First-principles data

## Ta4InSnC2 in P-6m2
DFT-r2SCAN results
states at Fermi level with spin-orbit coupling: 0.40 per eV per atom

## Zr3Pd3Zn2Al in Amm2
DFT-r2SCAN results
interband ε2 (3 eV): 13
interband ε2 (5 eV): 9.8